At the r²SCAN+rVV10 level, Sr-site-substituted SrTiO3 in the perovskite structure (4 Ca per 8 f.u.) (one quasi-random cell, (110) film at 0% biaxial strain, space group Pm) (remark: not checked against measurements; for one orientation of the dopants) shows an in-plane stress (σxx + σyy)/2 (tensile positive) of 0.6 GPa.